Task: estimate the DFT (PBEsol) result for KMn3O6 (C2/m, #12).
Answer: net magnetic moment μ 0.80 μ_B/atom

Task: estimate the DFT (PBEsol) result for Pu2Ir (P-62m, #189).
Answer: net magnetic moment μ 3.71 μ_B/atom

Q: What does hybrid DFT (HSE06) give for Co2Fe5Ni5 (C2/m, #12)?
A: The net magnetic moment μ is 1.89 μ_B/atom.

Q: What does DFT (LDA) give for FeGa4 (P4/mmm, #123)?
A: The net magnetic moment μ is 0.23 μ_B/atom.

Q: What does DFT (PBEsol) give for Hf2FeIn (P4/mmm, #123)?
A: The net magnetic moment μ is 0.17 μ_B/atom.

Q: What does SCAN give for Sc3CoPt2 (P4/mmm) (-0.75% biaxial strain in the (001) plane) (remark: doubtful)?
A: The net magnetic moment μ is 0.16 μ_B/atom.

Q: What does DFT (r2SCAN) give for TiNbV2Pd12 (I4/mmm, #139)?
A: The net magnetic moment μ is 0.24 μ_B/atom.

Task: estimate the r2SCAN+rVV10 result for Sc3Cu4 (I4/mmm, #139) (biaxial ε∥ = +1.6%, (001) plane).
Answer: net magnetic moment μ 0.15 μ_B/atom